Calculated properties

HSE06 gives MgPbSSe (P-6m2) a theoretical direct gap E$_g$,dir of 1.547 eV.

r2SCAN+D3(BJ) gives SrO$_2$ (strontium dioxide) (Cmcm) a theoretical direct gap E$_g$,dir of 3.374 eV.

GW (G0W0 from r2SCAN) predicts that Ga$_5$P$_3$AsSb (R3m) has a theoretical direct gap E$_g$,dir of 0.817 eV.

rSCAN gives Al$_2$PSb (R3m) (at 3 GPa) a theoretical direct gap E$_g$,dir of 0.924 eV.

HSE06 gives Mg$_3$CdO$_4$ (P$\bar{6}$m2) a theoretical direct gap E$_g$,dir of 3.155 eV.

HSE06+D3 gives In$_2$Ga$_2$S$_3$Se (P3m1) (at 4.5 GPa) a theoretical direct gap E$_g$,dir of 1.971 eV.

DD-RSH-CAM gives Cd$_3$STe$_2$ (Imm2) (-3% (001) biaxial strain, out-of-plane dimension fixed) a theoretical direct gap E$_g$,dir of 1.759 eV.

SCAN+rVV10 predicts that CuIn3P2Te2 (P-4m2) (remark: doubtful: the gap is so narrow that the bands may be crossed or inverted) has a theoretical direct gap E$_g$,dir of 0.140 eV.